DFT results

Crystal, System, Functional, Remark, ΔE_VBM with respect to the wurtzite phase (aligned at anion sites) [eV], "Shift of the conduction band minimum from its wurtzite-phase value, referenced to the anions [eV]"
rock salt AlN with B on 8.33% of the cation sites and Gd on 8.33% of the cation sites, "stress-free, one quasi-random Al40B4Gd4N48 cell", HSE06 on r2SCAN+rVV10 geometries, not checked against measurements; 4f levels left out, 0.38, -0.26
zinc blende Al0.75Sc0.25N with Mg on 8.33% of the cation sites and Hf on 8.33% of the cation sites, "stress-free, one quasi-random Al28Sc12Hf4Mg4N48 cell", HSE06 on r2SCAN+rVV10 geometries, not checked against measurements, -0.03, -0.34
rock salt AlN with B on 16.7% of the cation sites and Lu on 16.7% of the cation sites, "stress-free, one quasi-random Al32B8Lu8N48 cell", HSE06 on r2SCAN+rVV10 geometries, not checked against measurements, -0.05, -0.34
layered hexagonal (held flat) ZnO with Li on 8.33% of the cation sites and Al on 8.33% of the cation sites, "stress-free, one quasi-random Zn40Li4Al4O48 cell", HSE06 on r2SCAN+rVV10 geometries, not checked against measurements, -0.06, 0.08
"(Si, C)-codoped rock-salt Al₀.₇₅Sc₀.₂₅N with 4.17% of the cations replaced by Si and 4.17% of the anions by C", "σ = 0, single SQS configuration, Al₃₄Sc₁₂Si₂C₂N₄₆", HSE06 on r2SCAN+rVV10 geometries, not checked against measurements, 0.87, -0.61
Li/Hf co-doped rocksalt GaN with 8.33% Li and 16.7% Hf on the cation sites, "σ = 0, single SQS configuration, Ga₃₆Hf₈Li₄N₄₈", HSE06 on r2SCAN+rVV10 geometries, not checked against measurements, -0.57, -0.24
"layered hexagonal AlN alloyed with Fe (4.17% of the cation sublattice), flat layers imposed", "σ = 0, single SQS configuration, Al₄₆Fe₂N₄₈", HSE06 on r2SCAN+rVV10 geometries, not checked against measurements, 0.93, -0.17
"layered hexagonal ZnS alloyed with Ca (33.3% of the cation sublattice), flat layers imposed", "σ = 0, single SQS configuration, Zn₃₂Ca₁₆S₄₈", HSE06 on r2SCAN+rVV10 geometries, not checked against measurements, 0.26, -0.14
Sr/Ti co-doped rocksalt AlN with 12.5% Sr and 12.5% Ti on the cation sites, "σ = 0, single SQS configuration, Al₃₆Sr₆Ti₆N₄₈", HSE06 on r2SCAN+rVV10 geometries, not checked against measurements, -0.24, 0.01
"AlN, layered hexagonal, buckling suppressed by constraint, cation-site dopants Sr (8.33%) and Si (8.33%)", "σ = 0, single SQS configuration, Al₄₀Sr₄Si₄N₄₈", HSE06 on r2SCAN+rVV10 geometries, not checked against measurements, 0.41, 0.14
layered hexagonal (held flat) AlN with Ga on 16.7% of the cation sites and Y on 16.7% of the cation sites, "stress-free, one quasi-random Al32Ga8Y8N48 cell", HSE06 on r2SCAN+rVV10 geometries, not checked against measurements, 0.91, 0.03
layered hexagonal (held flat) Al0.75Sc0.25N with C on 4.17% of the anion sites and O on 4.17% of the anion sites, "σ = 0, single SQS configuration, Al₃₆Sc₁₂C₂N₄₄O₂", HSE06 on r2SCAN+rVV10 geometries, not checked against measurements, 0.76, -0.21
"cubic rocksalt (B1) Zn₀.₆₇Mg₀.₃₃O doped with cerium on 2.08% of the cation sites, charge-balanced by vacancies on 2.08% of the cation sites", "σ = 0, single SQS configuration, Zn₃₀Mg₁₆CeO₄₈", HSE06 on r2SCAN+rVV10 geometries, not checked against measurements, 0.16, 0.59